First-principles data

formula, system, functional, remark, preferred charge state with EF at the top of the valence band of orthorhombic Hf0.5Zr0.5O2 [e], thermodynamically stable charge state at EF = E_CBM of orthorhombic Hf0.5Zr0.5O2 [e]
O vacancy near the o-Hf0.5Zr0.5O2(100)/a-SiO2 interface, "5.9 Å from interface 1, on the orthorhombic Hf0.5Zr0.5O2 side", HISS, one site in one model; shallow levels aren't counted, 2, -2
V_O–NH complex near the o-Hf0.5Zr0.5O2(100)/a-Al2O3 interface, "depth in a-Al2O3 = 0.0 Å, relative to interface 1", HSE06, one site in one model; shallow levels aren't counted; the passivant doesn't stay bonded at the defect; a more oxidized form may be more stable, 4, 0.00